Calculated properties

gaseous tetrakis(isocyanato)silane (Si(NCO)4), O atom (bonded to C; one of 4 alike), single molecule in vacuum by r2SCAN+rVV10 -> length of the O–C bond 1.16 Å
bare (1̄11) surface of monoclinic HfO₂, O atom (in C2H3O2; bonded to C, and to Hf of the surface; one of 2 alike) of reacted acetic acid (split into C2H3O2 (on Hf) and H (on O)), θ = 0.76 nm⁻² by r2SCAN+rVV10 (remark: other products may be lower) -> length of the O–C bond 1.26 Å, length of the O-Hf bond to the substrate 2.16 Å, z coordinate relative to the highest non-hydrogen atom of the slab without adsorbate 0.9 Å
bare NiSi(010), in the setting Pnma, whose b is the shortest axis, O atom (in C2H3O; bonded to C, and to Si of the surface) of reacted acetic acid (split into C2H3O (on Ni and Si) and OH (on Si)), coverage 0.89 per nm² by r2SCAN+rVV10 (remark: the thin slab distorts; the surface is metastable, as it has a lower form; other products may be lower) -> length of the O–C bond 1.37 Å, length of the O-Si bond to the substrate 1.68 Å, z coordinate relative to the highest non-hydrogen atom of the slab without adsorbate 1.4 Å
Ir(111) with a quarter monolayer of O adsorbed at fcc hollows in a (2×2) pattern, O atom (bonded to C, and to Ir of the surface) of intact adsorbed CF3COOH, θ = 0.98 nm⁻² by r2SCAN+rVV10 (remark: at best metastable, as a reacted form is lower; a bond of the surface opens) -> length of the O–C bond 1.33 Å, length of the O-Ir bond to the substrate 2.02 Å, z coordinate relative to the highest non-hydrogen atom of the slab without adsorbate 0.8 Å
bare (111)-oriented rhodium surface, O atom (bonded to C, and to Rh of the surface) of intact adsorbed acetic acid, θ = 1.01 nm⁻² by r2SCAN+rVV10 -> length of the O–C bond 1.24 Å, length of the O-Rh bond to the substrate 2.12 Å, z coordinate relative to the highest non-hydrogen atom of the slab without adsorbate 2.2 Å
α-cristobalite SiO2(101) with 4.9 single silanols per nm², O atom (bonded to C and Hf; one of 4 alike) of intact adsorbed Hf(OEt)4, coverage 0.61 per nm² by r2SCAN+rVV10 (remark: at best metastable, as a reacted form is lower) -> length of the O–C bond 1.40 Å, length of the O–Hf bond 1.91 Å, z coordinate relative to the highest non-hydrogen atom of the slab without adsorbate 2.9 Å
gaseous isopropoxodimethylaluminium (AlMe2(OiPr)), O atom (bonded to C and Al), single molecule in vacuum by r2SCAN+rVV10 -> length of the O–C bond 1.42 Å, length of the O–Al bond 1.70 Å
bare (0001)-oriented ruthenium surface, O atom (bonded to C and Al, and to Ru of the surface) of intact adsorbed AlMe2(OiPr), θ = 0.99 nm⁻² by r2SCAN+rVV10 (remark: at best metastable, as a reacted form is lower) -> length of the O–C bond 1.43 Å, length of the O–Al bond 1.77 Å, length of the O-Ru bond to the substrate 2.19 Å, z coordinate relative to the highest non-hydrogen atom of the slab without adsorbate 2.2 Å
hydroxyl-covered (0001) face of alpha-Al₂O₃ bearing 15.3 bridged OH groups per square nanometre, O atom (in C3H9HfO3; bonded to C and Hf; accepting an H bond from O; one of 3 alike) of the adsorbed product of the step O-H* + Hf(OMe)4 → O-Hf(OMe)3* + MeOH, θ = 0.73 nm⁻² by r2SCAN+rVV10 (remark: the product may have lower forms) -> length of the O–C bond 1.40 Å, length of the O–Hf bond 2.02 Å, H-to-acceptor distance in the hydrogen bond received from oxygen 1.69 Å, z coordinate relative to the highest non-hydrogen atom of the slab without adsorbate 2.3 Å
bare (1̄11) surface of monoclinic ZrO₂, O atom (bonded to C, and to Zr of the surface; accepting an H bond from O) of intact adsorbed hexafluoroacetylacetone (enol), θ = 0.75 nm⁻² by r2SCAN+rVV10 (remark: at best metastable, as a reacted form is lower) -> length of the O–C bond 1.30 Å, length of the O-Zr bond to the substrate 2.13 Å, H-to-acceptor distance in the hydrogen bond received from oxygen 2.14 Å, z coordinate relative to the highest non-hydrogen atom of the slab without adsorbate 1.0 Å
clean RuAl(110), O atom (in CO; bonded to C; one of 2 alike) of reacted dicobalt hexacarbonyl tert-butylacetylene (split into C10H9Co2O4 (on Al and Ru), 2 × CO (on Ru) and H (on Ru)), θ = 1.00 nm⁻² by r2SCAN+rVV10 (remark: other products may be lower) -> length of the O–C bond 1.16 Å, z coordinate relative to the highest non-hydrogen atom of the slab without adsorbate 2.9 Å
Si-terminated bare CoSi₂(111) surface (outermost trilayer Si-Co-Si), O atom (in CO; bonded to C) of reacted Mo(CO)6 (split into C5MoO5 (on Co and Si) and CO (on Co)), θ = 0.91 nm⁻² by r2SCAN+rVV10 (remark: other products may be lower) -> length of the O–C bond 1.15 Å, z coordinate relative to the highest non-hydrogen atom of the slab without adsorbate 2.6 Å
gaseous (cyclopentadienyl)trimethoxotitanium (TiCp(OMe)3), O atom (bonded to C and Ti; one of 3 alike), single molecule in vacuum by r2SCAN+rVV10 -> length of the O–C bond 1.39 Å, length of the O–Ti bond 1.82 Å
bare (110)-oriented molybdenum surface, O atom (bonded to C and Si) of intact adsorbed Si(OEt)4, θ = 0.89 nm⁻² by r2SCAN+rVV10 (remark: partly dissociated, with a bond stretched by over 18%) -> length of the O–C bond 1.43 Å, length of the O–Si bond 1.66 Å, z coordinate relative to the highest non-hydrogen atom of the slab without adsorbate 3.8 Å
β-Si3N4(0001) with 6.0 F and 6.0 NH per nm², O atom (in C4H12HfO4; bonded to C and Hf; accepting an H bond from N) of reacted Hf(OMe)4 (turned into C4H12FHfO4 (with F from the slab, on Si)), θ = 0.67 nm⁻² by r2SCAN+rVV10 (remark: other products may be lower) -> length of the O–C bond 1.40 Å, length of the O–Hf bond 1.91 Å, H-to-acceptor distance in the hydrogen bond received from nitrogen 2.11 Å, z coordinate relative to the highest non-hydrogen atom of the slab without adsorbate 1.6 Å
gaseous bis(acetylacetonato)palladium (Pd(acac)2), O atom (bonded to C and Pd; one of 4 alike), single molecule in vacuum by r2SCAN+rVV10 -> length of the O–C bond 1.27 Å, length of the O–Pd bond 1.98 Å
H-covered Si(100)-p(2×1) with all dimers doubly occupied (one H per dimer Si), O atom (in C8H11O2Si; bonded to C and Si; one of 2 alike) of the adsorbed product of the step Si-H* + SiPh(OMe)3 → Si-SiPh(OMe)2* + MeOH, θ = 0.85 nm⁻² by r2SCAN+rVV10 (remark: the product may have lower forms) -> length of the O–C bond 1.42 Å, length of the O–Si bond 1.64 Å, z coordinate relative to the highest non-hydrogen atom of the slab without adsorbate 2.1 Å
gaseous dicarbonyl(cyclopentadienyl)cobalt (CoCp(CO)2), O atom (bonded to C; one of 2 alike), single molecule in vacuum by r2SCAN+rVV10 -> length of the O–C bond 1.15 Å
4H-SiC [P6₃mc], O–N defect pair (Oᵢ–N_C), 4H host, defect with charge +1 and Cs point-group symmetry by DFT (r2SCAN) -> O–C bond length at the defect 1.421 Å, average N–Si bond length over 3 bonds to the defect N 1.843 Å, net spin magnetic moment 0 μB
bare β-Ga2O3(010), O atom (in C2H3O2; bonded to C, and to Ga of the surface; one of 2 alike) of reacted acetic acid (split into C2H3O2 (on Ga) and H (on O)), coverage 0.73 per nm² by r2SCAN+rVV10 (remark: the surface is metastable, as it has a lower form; other products may be lower) -> length of the O–C bond 1.26 Å, length of the O-Ga bond to the substrate 1.92 Å, z coordinate relative to the highest non-hydrogen atom of the slab without adsorbate 1.6 Å
gaseous tetracarbonylnickel (Ni(CO)4), O atom (bonded to C; one of 4 alike), single molecule in vacuum by r2SCAN+rVV10 -> length of the O–C bond 1.14 Å
bare bixbyite In2O3(111), O atom (in C2H3O2; bonded to C, and to In of the surface; one of 2 alike) of reacted acetic acid (split into C2H3O2 (on In) and H (on O)), coverage 0.56 per nm² by r2SCAN+rVV10 (remark: other products may be lower) -> length of the O–C bond 1.28 Å, length of the O-In bond to the substrate 2.45 Å, z coordinate relative to the highest non-hydrogen atom of the slab without adsorbate 0.5 Å
Si0.5Ge0.5(100)-(2×1), with one H on each dimer atom, O atom (in C5H13AlO; bonded to C and Al, and to Si of the surface) of reacted AlMe2(OiPr) (inserted into a surface Ge-Si bond), coverage 0.82 per nm² by r2SCAN+rVV10 (remark: one random arrangement of the alloy; other products may be lower) -> length of the O–C bond 1.50 Å, length of the O–Al bond 1.92 Å, length of the O-Si bond to the substrate 1.72 Å, z coordinate relative to the highest non-hydrogen atom of the slab without adsorbate 1.6 Å
hydroxylated wurtzite ZnO(0001) (5.6 bridging OH/nm²), O atom (in C5H7O2; bonded to C, and to Zn of the surface; one of 2 alike) of reacted acetylacetone (enol) (split into C5H7O2 (on Zn) and H (on O)), θ = 0.92 nm⁻² by r2SCAN+rVV10 (remark: the slab has an unscreened polarization field; other products may be lower) -> length of the O–C bond 1.26 Å, length of the O-Zn bond to the substrate 2.01 Å, z coordinate relative to the highest non-hydrogen atom of the slab without adsorbate 0.6 Å